{"compound": "molybdenum monophosphide", "space_group": "P-6m2, No. 187", "system": "free-standing wire, 0.81 nm across and running along [10-10],, modeled as a periodic Mo₁₀P₁₀ cell of 20 atoms", "method": "DFT (r2SCAN)", "remark": "this method missed its lab check on elements' work functions; partly reconstructed from the ideal cut; counted from a Fermi level inside its gap", "workfunction ϕ [eV]": 4.58}
{"compound": "elemental rhodium", "space_group": "Fm-3m, No. 225", "system": "Rh-site Sc impurity at the edge dislocation (b = 1/2⟨110⟩), dislocation with b = 1/2⟨110⟩ lying along ⟨112⟩ in the (111) slip plane, defect–image distance 9.3 Å along the line", "method": "RPBE on PBEsol geometries", "remark": "the same calculation in r2SCAN missed its lab check in other metals", "defect–dislocation interaction energy, with attraction counted as positive [eV]": 0.59}
{"compound": "Na and Al co-doped wurtzite ZnO (8.33% and 8.33% of cation sites, respectively)", "system": "zero external stress, random alloy modelled by one Zn₄₀Na₄Al₄O₄₈ SQS", "method": "r²SCAN+rVV10", "mean Born effective charge of oxygen at right angles to the c axis [e]": -2.02, "average Born effective charge of O along the c axis [e]": -2.06}
{"compound": "amorphous In-Ga-Zn-O (In:Ga:Zn = 2:2:1)", "system": "In atom (bonded to 6 O; to 5 O without the defect; 2.90 Å from the defect) at interstitial H (charge -1; as a hydroxyl; nearest metals Zn at 2.4 Å, Zn at 2.5 Å, In at 2.8 Å, In at 2.9 Å and In at 2.9 Å)", "method": "DFT (r2SCAN)", "remark": "such values missed their lab check, which had only other elements; a learned potential made the glass; metals trap two of the electrons, and in HSE06 such forms are almost never as stable as charge +1; includes a lasting rearrangement of the glass", "quadrupole coupling constant C_Q of ¹¹⁵In [MHz]": -189, "ηQ": 0.60}